Simulation summary

[r2SCAN+rVV10] a free-standing (110) film of 6 cation layers cut from tetragonal (P42/nmc) ZrO2, indexed on a 3.6 × 3.6 × 5.2 Å cell, with 1 × (3 O replaced by 2 N) on each face per 26 Å² cell (remark: not checked against measurements; it may have no barrier to the lower form; only metastable): mean bond length of N bound to 4 cations (inside the film) = 2.06 Å, mean Bader charge of N bound to 4 cations (inside the film) = -1.59 e
[r2SCAN+rVV10] M-phase (P21/c) Hf0.5Zr0.5O2 (111) film with 5 layers of metal ions and vacuum on both sides, Hf and Zr ordered in alternating planes, 2 × (O → NH) per face per 49 Å² surface cell (remark: not checked against measurements): average bond length of 4-fold coordinated surface N = 2.14 angstrom, average Bader charge of 4-fold coordinated surface N = -1.70 e, mean surface M–(μ_2-NH2) distance = 2.31 angstrom, Bader group charge averaged over surface NH2 species with 2-fold cation coordination = -0.64 e, average bond length of 2-fold coordinated surface O = 2.01 angstrom, average Bader charge of 2-fold coordinated surface O = -1.29 e
[r2SCAN+rVV10] a free-standing (10-10) film of 6 cation layers cut from wurtzite (P63mc) GaN, 2×1 cell, with 2 NH3 taken up on each face per 33 Å² cell (remark: not checked against measurements): average bond length of 4-fold coordinated surface N = 1.95 angstrom, average Bader charge of 4-fold coordinated surface N = -1.63 e, mean surface M–(μ_3-NH) distance = 1.95 angstrom, Bader group charge averaged over surface NH species with 3-fold cation coordination = -1.08 e, average metal–NH2 bond length of surface μ_1-NH2 = 1.89 angstrom, average net charge from Bader analysis of surface NH2 coordinated to 1 metal center = -0.58 e
[r2SCAN+rVV10] a free-standing (010) film of 6 cation layers cut from monoclinic (P21/c) HfO2, with 2 × (O replaced by NH) on each face per 26 Å² cell (remark: not checked against measurements): average bond length of 4-fold coordinated surface N = 2.16 angstrom, average Bader charge of 4-fold coordinated surface N = -1.71 e, mean surface M–(μ_2-NH2) distance = 2.27 angstrom, Bader group charge averaged over surface NH2 species with 2-fold cation coordination = -0.64 e, average bond length of 2-fold coordinated surface O = 1.99 angstrom, average Bader charge of 2-fold coordinated surface O = -1.28 e